Simulation summary

| Formula | Space group | Theory | net moment μ_net not counting the thulium 4f electrons [μB per formula unit] | Magnetization μ0M (Tm-4f moments not included) [T] |
|---|---|---|---|---|
| CeTmS3 | P21/m | r²SCAN | 1 | 0.10 |
| GdTmP2O8 | I-4m2, #119 | r²SCAN | 7 | 0.57 |